Calculated properties

compound, symmetry, case, theory, remark, surface energy γ [J m⁻²], experiment
Rh3Zn4(3-1-21) surface, R-3, -, r2SCAN meta-GGA, -, 1.93, -
magnesium monoxide(10-10) surface, P63/mmc, -, r2SCAN meta-GGA, -, 1.54, "MgO (Fm-3m): mean surface energy 1 J/m² (298 K, in vacuum or inert gas)"
Cs3Sc7Zr3S15(010) surface, Cm, -, r2SCAN meta-GGA, -, 0.73, -
MnGe16MoSi6O48(101) surface, P1, -, r2SCAN meta-GGA, may be polar, 1.15, -
VIr4Zn3(212) surface, Pmmn, -, r2SCAN meta-GGA, -, 2.21, -
scandium chromite(100) surface, Pnma, -, r2SCAN meta-GGA, -, 1.90, -
Ge2NbOF7(011) surface, Pc, -, r2SCAN+rVV10, perhaps lowered by a distortion, 0.27, -
HfW2O8, P213, (111) surface, r2SCAN meta-GGA, -, 0.66, -
Ba3CuAg, C2/m, (20-1) surface, r2SCAN+rVV10, -, 0.33, -
AcGaO3(130) surface, Imma, -, r2SCAN meta-GGA, -, 1.37, -
Zr3TaN2(111) surface, Cmcm, -, r2SCAN meta-GGA, -, 2.39, -
YZrCu2As3(01-18) surface, R3m, -, r2SCAN meta-GGA, -, 0.71, -
CuInZrS3(010) surface, Cmcm, another termination, r2SCAN meta-GGA, -, 0.18, -
Nb5Sb4(210) surface, I4/m, -, r2SCAN meta-GGA, perhaps lowered by a distortion, 0.95, -
Cu6Al19Se32, Cm, (001) surface, r2SCAN meta-GGA, -, 0.26, -
CoHfN2(01-11) surface, P3m1, -, r2SCAN meta-GGA, -, 1.57, -
CuAl2-type iron digermanide(110) surface, -, -, r2SCAN meta-GGA, -, 1.11, -
ZrGaAlSi, I-4m2, (112) surface, r2SCAN meta-GGA, -, 1.00, -
Rb4Li4Cu2Ga2Se5S3(12-1) surface, C2, -, r2SCAN meta-GGA, may be polar, 0.35, -
NaLi2Sb, Fm-3m, (210) surface, r2SCAN+rVV10, -, 0.72, -
La2BeGeO6(111) surface, Fm-3m, -, r2SCAN meta-GGA, -, 0.94, -
Sr2La3In2TaO12(001) surface, P-1, -, r2SCAN meta-GGA, -, 0.92, -
Ti6GeSi(001) surface, P-4, -, r2SCAN meta-GGA, -, 2.07, -
Cr2Si(332) surface, I4/mcm, -, r2SCAN meta-GGA, -, 1.80, -